First-principles data

Task: estimate the r2SCAN result for a-Fe75B20Zr5 (remark: a learned potential made the glass; the density missed its lab check).
Answer: elastic modulus (E) 167.316 GPa, mean coordination by solid-angle shells 12.175 and mean bond length by solid-angle shells 2.502 Å

Task: estimate the r2SCAN result for rhombohedral NaSr3IrO6 in R-3c.
Answer: V_zz at the Ir nucleus 23.6 ×10²¹ V/m², iridium electric field gradient (EFG) asymmetry parameter 0.13, Ir NQCC (absolute value) 465 MHz and max. NQR freq. (Ir) 233 MHz

Task: estimate the r2SCAN+rVV10 result for hexagonal Sr3N in P6_3/mcm.
Answer: Drude plasma frequency 2.06 eV, root-mean-square Fermi velocity 3.61 ×10⁵ m/s, product of resistivity and mean free path 44.2 ×10⁻¹⁶ Ω m², minimum unscreened plasma frequency 2.03 eV, maximum plasma energy ħω_p 2.08 eV and resistivity scaling figure of merit ρλ for the best axis 42.6 ×10⁻¹⁶ Ω m²

Task: estimate the r2SCAN result for the 197Au Mössbauer spectrum of Mg5AuGa4 in P4/mmm.
Answer: electric quadrupole splitting at the gold nucleus -0.07 mm/s

Q: What does r2SCAN give for the VN/AlAs (001) contact?
A: The interfacial energy γ is 1.10 J/m².

Task: estimate the r2SCAN with HSE06 band edges result for N on O's site in HfZrO4 in P-4m2 (site 2g at 0 0.5 0.7, in the growth that favours it most) (remark: further charges may be stable).
Answer: defect formation energy E^f for a mid-gap Fermi level 1.29 eV

Task: estimate the r2SCAN result for orthorhombic Ca2LaAg in Cmcm.
Answer: Fermi-level density of states 0.95 per eV per atom and γ_band 8.92 mJ/(mol K²)

Q: What does r2SCAN+rVV10 give for Au (001) on LiGaO2 (100) (β-NaFeO2 type)?
A: The interfacial distance is 2.52 Å.

Q: What does HSE06 give for an interstitial Ni atom in non-crystalline Nb0.2857O0.7143 (remark: this method failed its lab check; a learned potential made the glass; the carrier often lies away from the defect)?
A: The standard deviation of the (+4/+3) charge transition level above the VBM across sites is 0.20 eV and the standard deviation of the (+4/+2) charge transition level above the VBM across sites is 0.15 eV.

Task: estimate the HSE06 with spin–orbit coupling result for rhombohedral B6C in R-3m.
Answer: carrier concentration n = p in the undoped material at room temperature 3.9e+18 per cm³, carrier concentration n = p in the undoped material at 600 K 3.7e+19 per cm³ and carrier concentration n = p in the undoped material at 900 K 9.4e+19 per cm³

Q: What does r2SCAN+U give for rhombohedral NiCr3(SO4)6 in R3 (300 K)?
A: The upper cut-off frequency enclosing 50% of the integrated spectral thermal conductivity κ(ω) is 54 cm-1 and the upper cut-off frequency enclosing 90% of the integrated spectral thermal conductivity κ(ω) is 176 cm-1.

Task: estimate the r2SCAN+rVV10 with HSE06 band edges result for MoO3 (100) (Pnma) on FeSe2 (101) (Pnnm).
Answer: valence band lineup (MoO3 measured from FeSe2) -2.04 eV and conduction band lineup (MoO3 measured from FeSe2) -0.39 eV